First-principles data

intermetallic YMn2Co3 (P6/mmm) / DFT-r2SCAN / E_form -0.08 eV/atom
Lu2ScIr2Ga3 (P-6m2) / DFT-PBE / E_form -0.74 eV/atom
iron palladium fluoride (FePdF5) (C2/m) / r²SCAN+U / E_form -2.05 eV/atom
K2PtBr5 (P4/m) / DFT-r2SCAN / E_form -1.19 eV/atom